{"formula": "ordered Sn0.25Si0.75", "sg": "P3m1, trigonal", "case": "(11-20) surface, 4.0 Å film, hydrogen-capped", "xc": "DFT (LDA)", "electron affinity [eV]": 2.90}
{"formula": "zinc silicon nitride", "sg": "R3m, rhombohedral", "case": "neutral vacancy on the nitrogen sublattice (next to 1 Si), 28-atom cell", "xc": "PBE+D4+U", "remark": "doubtful", "net spin moment of the cell [μB]": 1}
{"formula": "calcite-type iron borate", "case": "neutral boron-on-iron antisite, 40-atom cell, from the pure elements", "xc": "DFT-PBEsol", "formation energy [eV]": -0.33}
{"formula": "TiMoN2", "sg": "P-6m2, hexagonal", "case": "(11-20) surface, 3.5 Å film", "xc": "MACE-MPA-0 (machine-learned potential)", "surface energy [J/m2]": 1.48}
{"formula": "CaNi2Si", "sg": "P63/mmc", "xc": "DFT-PBEsol", "formation energy [eV/atom]": -0.55}
{"formula": "ZnTiMoO6", "sg": "Cm, monoclinic", "case": "(0 1 0) surface, 7.3 Å film", "xc": "DFT (LDA)", "electron affinity [eV]": 4.54}
{"formula": "Pt3ZnS4O2", "sg": "Amm2, orthorhombic", "xc": "DFT-r2SCAN", "remark": "doubtful: it includes the strain energy of another functional's geometry", "formation energy [eV/atom]": -0.50}
{"formula": "monoclinic CoSb2", "sg": "P21/c", "xc": "DFT-PBE", "shortest distance between two atoms [Å]": 2.514}